Simulation summary

Within optB88-vdW//rev-vdW-DF2, SiF₄* dissociation to SiF₃* + F* at the (211) surface of iridium (remark: the same calculation in rev-vdW-DF2 missed its lab check) is found to have an activation barrier from the adsorbed reactant of 0.75 eV and an energy of the transition state relative to the gas-phase reactant of 0.42 eV.
Within r2SCAN+rVV10, HfCl₄/a-SiO₂ with 4.1 surface OH groups per nm² (coverage 0.69 per nm², intact) (remark: this method missed its lab check; distant slab atoms move, so it may depend on the cell's size; one small patch, and a learned potential made the glass; the surface is metastable, as it has a lower form) is found to have an adsorption energy (negative if bound) of -1.33 eV.
Within DFT-HSE06, the O-site N dopant in amorphous InGaZnO (In/Ga/Zn = 1/4/1) (mean over 3 sites with 1 In + 2 Ga around the replaced O) (remark: a learned potential made the glass; not checked against measurements, and a related check on crystals missed; a single hole may be bound too weakly) is found to have a transition level below conduction band (+1/0) of 1.37 eV, a transition level below conduction band (0/-1) of 0.79 eV, a transition level above valence band (+1/0) of 1.57 eV and a transition level above valence band (0/-1) of 2.15 eV.
gaseous MoCl5(SMe) (name: pentachloro(methanethiolato)molybdenum) was studied in ωB97X-D3(BJ), where its largest Cl-Mo-S angle equals 157 degrees.
Within r2SCAN+rVV10, ZrO₂:(La,Nb) in the polar Pca2₁ phase, on 6.25% and 6.25% of cation sites respectively ((001) film at 0% biaxial strain, one quasi-random Zr28La2Nb2O64 cell) is found to have an effective coordination number of O of 3.3 and a mean bond length of O of 2.143 Å.
Within r2SCAN with HSE06 band edges, W on Zn's site in zinc-blende ZnSe (F-43m) is found to have a zero phonon line (hole capture at charge +1) of 1.26 eV, a relaxation energy (hole capture at charge +1) of 0.43 eV, a mean phonon energy (hole capture at charge +1) of 22 meV, a lower bound on the Huang Rhys factor (hole capture at charge +1) of 19.8, a classical barrier to nonradiative capture (hole capture at charge +1) of 0.40 eV and an emission width at 300 K (hole capture at charge +1) of 0.36 eV.
Within r2SCAN+rVV10, the etch step F2(g) → F (on a further Si and a further Si) + F (on a further Si), with the surface's Si-Si parted (the first reaction of F2 near the Si-Ge back bond of (*Ge)2(*SiH)SiH; Ge in place of two of the site's Si neighbours) on mono-H-terminated Si(100)-(2×1) (one H bonded to each dimer atom) (1.18 nm² cell) (remark: not checked against measurements) is found to have a reaction energy (from the separated reactants to the product) of -5.61 eV.
Within RPBE//rev-vdW-DF2, the decomposition of adsorbed Si₃H₈ to adsorbed SiH₃SiHSiH₃ and adsorbed H on silicon-terminated C54 TiSi₂(111) with 10.3 preadsorbed chlorine atoms per square nanometer (1.36 nm² cell) (remark: not checked against measurements; the surface itself rearranges; the layer rearranges into a lower form than its reference; an adsorbed state may be short-lived; it may split as it lands; the layer rearranges into a higher form than its reference, and a lower one may exist; the layer has a lower arrangement that the search missed; may include a further rebuilding of the surface) is found to have a reaction energy (each species adsorbed separately) of 0.87 eV.
Within DFT-r2SCAN, S substituting for Ti at the coincidence interface of C54 TiSi2(001) with Si-terminated 3C-SiC(111) (substituting for Ti 3.3 Å from the interface plane, one solute atom per 0.59 nm², matched at 3:7 surface cells, rotated by 10.7°, SiC strained by 1.6% and 1%, with a the shortest axis and c the longest) (remark: not checked against measurements; an idealized interface, with no sites tried inside the SiC; the solute relaxes over 1 Å off that site) is found to have a segregation energy from a substitutional site in bulk TiSi2 (negative if bound) of -1.29 eV.
Within CCSD(T)//ωB97X-D3(BJ), the gas-phase dissociative electron attachment e⁻ + AlH2(iPr) → AlH2 + iPr⁻ (remark: not checked against measurements) is found to have a thermochemical threshold energy at 0 K of 3.28 eV.
Within DFT-r2SCAN, Ag at the Σ7 (21-30)[0001] symmetric tilt grain boundary in hcp Ru (one solute atom per 0.61 nm²) (remark: not checked against measurements; the host has moments that may be an artifact) is found to have a free-surface segregation energy from a substitutional site in bulk Ru (negative if bound) (solute left where the cleavage finds it) of -2.00 eV.
The Ta–O complex (Ta_Mo–O_S) in 2H-molybdenum disulphide (2H polytype, at the measured lattice, charge -1, Cs symmetry, local vibrational mode: the 3rd highest of 3) was studied in DFT-r2SCAN (remark: may lie within the host's longitudinal optical band), where its harmonic wavenumber equals 486 cm-1.
ZnO (P63mc) with Si on 2.78% of the Zn sites (1.2×10²¹ cm⁻³) (periodic array of neutral dopants, at the undoped r2SCAN lattice, no spin-orbit coupling) was studied in HSE06 on r2SCAN geometries (remark: not checked against measurements), where its Fermi level above the conduction band edge (undoped host with as many electrons in rigid bands) equals 1.663 eV and its density of states at the Fermi level (undoped host with as many electrons in rigid bands) equals 2.9e+21 per eV per cm³.
Brittle cleavage along a (111) sheet of W solutes occupying Al lattice sites in aluminum (Fm3̄m, cubic) (3.63 W per nm² or 1 per 4 primitive cells of the plane, neutral cell, cut between atomic planes 2.30 Å apart) was studied in r2SCAN+rVV10 on r2SCAN geometries (remark: not checked against measurements), where its relaxed work of separation (both faces together) equals 2.56 J/m².
Within PBE0-D3(BJ)//ωB97X-D3(BJ), the gas-phase dissociative ionization e⁻ + NiFCl → NiF + Cl⁺ + 2 e⁻ (remark: not checked against measurements) is found to have a thermochemical threshold energy at 0 K of 17.26 eV.
Within DLPNO-CCSD(T)/CBS//B3LYP-D4 plus ωB97M-V/SMD solvation, the Si–F cleavage reaction of Si(OH)F₂-F with OH⁻ in water (3 further explicit waters, etchant at 1 mol/L, an alternative to the lowest path found, associative path) (remark: this method missed its lab check) is found to have a Gibbs energy barrier at 25 °C (largest rise from the reactants or any minimum reached first) of 61.2 kJ/mol.
Within DFT-PBEsol, perovskite KNbO3 (stress-free, space group R3m, pseudocubic axes a ≤ b ≤ c) (remark: the same calculation in PBEsol on the r2SCAN+rVV10 structure missed its lab check; one mode may be slightly unstable) is found to have an optical permittivity along a of 5.55, an optical permittivity along b of 5.57 and an optical permittivity along c of 5.57.
Within r2SCAN on r2SCAN+rVV10 geometries, a surface Si atom (bonded to 3 N, and to N of the adsorbate; 1.3 Å below the adsorbate-free surface's top heavy atom) beside intact adsorbed Mo(NMe2)4 on amorphous Si₃N₄ with areal densities of 4.3 × 10¹⁴ NH₂/cm² and 4.3 × 10¹⁴ NH/cm² (coverage 0.86 per nm²) (remark: one small patch, and a learned potential made the glass; the surface is metastable, as it has a lower form; partly dissociated, with a bond stretched by over 18%; a bond of the surface opens) is found to have a Bader charge of Si (ground state) of 3.06 e and a Bader charge of Si (with the core hole, counting its charge) of 2.95 e.
Within HSE06 ΔSCF on r2SCAN geometries, an In atom (with a share of the trapped electrons; neighbours O at 2.22, 2.22, 2.24 and 2.24 Å; nearest metal In at 2.75 Å; 3.97 Å from the defect) at interstitial H (charge -1; as a hydroxyl; nearest metals Zn at 2.6 Å, In at 2.6 Å, Zn at 3.0 Å, In at 3.0 Å and In at 3.2 Å) in a-In–Ga–Zn–O with cation ratio In:Ga:Zn = 5:1:3 (remark: not checked against measurements; a learned potential made the glass; it may ionize in a larger cell; metals trap two of the electrons, and in HSE06 such forms are almost never as stable as charge +1; includes a lasting rearrangement of the glass; without the cell's charged background, about 0.2 eV higher per unit of positive charge) is found to have a core-level In 3d binding-energy shift (relative to its element's mean in the defect-free film) of -0.42 eV.
gaseous (SiMe2O)3 (name: hexamethylcyclotrisiloxane) was studied in ωB97M-V//ωB97X-D3(BJ), where its C 2p share of the orbital emptied by vertical ionization equals 56 %, its O 2p share of the orbital emptied by vertical ionization equals 29 %, its C 2s share of the orbital emptied by vertical ionization equals 6 %, its share of the orbital emptied by vertical ionization that lies outside the free atoms' occupied shells equals 5 % and its root-mean-square radius of the orbital emptied by vertical ionization equals 2.8 Å.
Within ωB97M-V//ωB97X-D3(BJ), gas-phase bond cleavage in TiCl(NH₃)⁻ yielding Ti(NH₃) + Cl⁻ (remark: not checked against measurements; spin-contaminated) is found to have a dissociation energy at 0 K of 1.84 eV.
Within DFT-r2SCAN, an O atom (bonded to 1 In, 1 Ga and 1 Zn; 3.56 Å from the defect) at interstitial H (charge +1; as a hydroxyl; nearest metals Zn at 2.3 Å, Ga at 2.4 Å, Zn at 2.7 Å, In at 2.8 Å and Ga at 2.9 Å) in a-In–Ga–Zn–O with cation ratio In:Ga:Zn = 3:1:2 (remark: not checked against measurements; a learned potential made the glass; without the cell's charged background, about 0.2 eV higher per unit of positive charge; with the core hole its sign may differ) is found to have an initial-state O 1s binding-energy shift (relative to its element's mean in the defect-free film) of -0.01 eV and an initial-state O 1s binding-energy shift (relative to the same atom without the defect) of 0.30 eV.
Within HISS, a vacant Zn site holding 2 added H near the interface between amorphous Al₂O₃ and the amorphous InGaZn₄O₇ beneath it (2.4 Å into the amorphous InGaZn4O7 from interface 1) (remark: one site in one model; includes a wider rearrangement of the stack; not checked against measurements) is found to have a binding energy (positive if bound) relative to 2 free H atoms (charge 0 before and after) of 10.72 eV, a binding energy (positive if bound) relative to 2 free H atoms (Fermi level at the VBM of amorphous InGaZn4O7) of 11.51 eV, a binding energy (positive if bound) relative to 2 free H atoms (Fermi level at mid-gap of amorphous InGaZn4O7) of 9.43 eV and a binding energy (positive if bound) relative to 2 free H atoms (Fermi level at the CBM of amorphous InGaZn4O7) of 6.03 eV.
diffusion of the Al self-interstitial along the coincidence interface of Al3Sc(111) with Ti-terminated TiN(111) (matched at 1:4 surface cells, rotated by 0°, TiN strained by -3.4% and -3.4%) was studied in DFT-r2SCAN (remark: this method missed its lab check; an idealized interface), where its segregation energy from the same defect in bulk Al3Sc (negative if bound) equals -0.61 eV.